HgZnCr₂O₈ (P-3m1) by HSE → computed E_g^dir 3.34 eV, computed E_g^SOC 3.06 eV, computed smallest same-k valence-to-conduction gap with SOC 3.32 eV
CsSc3(SeO3)2F6 (P-3m1) by HSE → computed E_g^dir 6.12 eV, computed E_g^SOC 6.05 eV
ZrTi2O6 (Cm) by HSE → computed E_g^dir 4.68 eV, computed E_g^SOC 4.68 eV
SrAg₂GeO₄ (I222) by HSE → computed E_g^dir 2.31 eV, computed E_g^SOC 1.10 eV
Li₅FeF₈ (Cmmm) by r2SCAN+U → computed E_g^dir 3.80 eV
BaAu₂F₁₂ (P-43m) by HSE → computed E_g^dir 3.58 eV, computed E_g^SOC 3.40 eV, computed smallest same-k valence-to-conduction gap with SOC 3.40 eV
C₁₂H₂₄N₂O₆S₂V (P1) by HSE → computed E_g^dir 4.15 eV
CsYCd₂Br₈ (C2/m) by HSE → computed E_g^dir 3.96 eV, computed E_g^SOC 3.88 eV